crystal	method	remark	stretched Rh-C bond length in the TS geometry (bond breaking) [angstrom]	forming C-O bond distance at the TS [angstrom]	magnitude of the imaginary frequency at the transition state in the rigid-slab approximation [cm-1]	net atomic Bader charges summed over the adsorbate in the transition state [e]	ΔZPE‡ (forward) [eV]
reaction RhCp(CO)2* + O* → RhCp(CO)* + CO2* on Rh(111)	rev-vdW-DF2	a lower path, on which other bonds change too, may exist	2.22	1.80	389	-0.64	-0.03